Simulation summary

one Si dopant at a first-layer Pt lattice site of the Pt(111) slab
functional: RPBE on rescaled rev-vdW-DF2 geometries
remark: the same calculation in rev-vdW-DF2 missed its lab check on pure metals
substitution energy (Si taken from solid Si, Pt returned to solid Pt): -1.42 eV
segregation energy (from the like site 4.6 Å deep, negative if this site is favored): -0.08 eV

an adlayer of CH3O on Si-terminated C54-TiSi2(111), 1.36 nm² cell
functional: RPBE//rev-vdW-DF2
remark: not checked against measurements
mean formation energy per adsorbate (0.7 per nm², against CH4(g), H2O(g) and H2(g)): 0.86 eV

amorphous SiO<sub>2</sub> surface with an OH density of 4.1 nm⁻², reaction O-H* + HfCp2Me2 → O-Hf(C5H5)Me2* + CpH (HfCp2Me2 = bis(cyclopentadienyl)dimethylhafnium), 10 Pa gas pressure, 1.45 nm² cell
functional: transition-state theory on ωB97M-V//r2SCAN+rVV10
remark: r2SCAN+rVV10 missed its lab check on sticking probabilities; one patch of a glass that a learned potential made; the saddle may be that of another motion; the slab has a lower form; with estimated vibrations
log10 of the rate constant of the reaction from the adsorbed state in s⁻¹ (250 °C): -4.1

interstitial C solute at an asymmetric Σ23 40.5° grain boundary in bcc Mo with (5 -14 3)/(-5 -13 6) boundary planes, site ranked 61 of 82 by stability with a machine-learned interatomic potential (1 = most stable), 0.66 solute atoms/nm²
functional: PBEsol
remark: not checked against measurements
segregation energy from its most stable site in bulk Mo (negative if bound): -0.53 eV